DFT results

amorphous indium gallium oxide with an atomic In:Ga ratio of 1:1, H atom (neighbours Ga at 1.56 Å (which has 3 O), In at 2.05 Å (5 O); nearest O at 2.37 and 2.46 Å) at an O vacancy holding one H (charge +1; as H on metal; the missing O was bonded to 2 In and 2 Ga; nearest metals Ga at 1.6 Å, In at 2.2 Å, In at 2.3 Å, Ga at 2.6 Å and Ga at 3.6 Å); HSE06 on r2SCAN geometries (remark: such values missed their lab check, which had only other elements; a learned potential made the glass); ²H QCC (C_Q): 0.098 MHz; ηQ: 0.13